amorphous InGaZnO4 of low density (4.75 g/cm³), O atom (bonded to 2 Ga and 1 Zn; 3.44 Å from the defect) at interstitial H (charge +1; as a hydroxyl; nearest metals Ga at 2.3 Å, Ga at 2.6 Å, In at 2.7 Å, Ga at 2.9 Å and Ga at 3.1 Å) by HSE06 on r2SCAN geometries (remark: such values missed their lab check; a learned potential made the glass; includes a lasting rearrangement of the glass) → C_Q(¹⁷O) 4.95 MHz